Task: estimate the hybrid DFT (HSE06) result for Be on C's site next to interstitial H in C [Fd-3m] (charge 0, spin 1/2, about Cs symmetry, nucleus: Be with 1 H at 1.25 Å and 4 C at 1.58 to 1.87 Å, part of the defect, 1.8 Å from the atom with the most spin) (remark: probably depends on the cell's size).
Answer: smallest-magnitude principal ⁹Be hyperfine value 3.74 MHz, ⁹Be hyperfine tensor principal value intermediate in absolute size 4.16 MHz and ⁹Be hyperfine tensor principal value of greatest absolute size -4.68 MHz

Task: estimate the hybrid DFT (HSE06) result for a Be<sub>Zr</sub> center in m-zirconium(IV) oxide (charge -1, spin 1/2, about C1 symmetry, nucleus: Be with 3 O at 1.53 to 1.57 Å and 1 Zr at 2.61 Å, part of the defect, 3.27 Å from the atom with the most spin) (remark: this charge is never the stable one).
Answer: smallest-magnitude principal ⁹Be hyperfine value 0.34 MHz, ⁹Be hyperfine tensor principal value intermediate in absolute size 0.39 MHz and ⁹Be hyperfine tensor principal value of greatest absolute size -0.39 MHz

Q: What does hybrid DFT (HSE06) give for Be on Si's site next to P on C's site in 4H-SiC [P63mc] (4H polytype, charge 0, spin 1/2, on the hexagonal site of Si and the quasi-cubic site of C, about C1 symmetry, nucleus: Be with 3 C at 1.81 to 1.85 Å and 1 P at 2.12 Å, part of the defect, 2.12 Å from the atom with the most spin)?
A: The smallest-magnitude principal ⁹Be hyperfine value is -4.32 MHz, the ⁹Be hyperfine tensor principal value intermediate in absolute size is -5.10 MHz and the ⁹Be hyperfine tensor principal value of greatest absolute size is -7.79 MHz.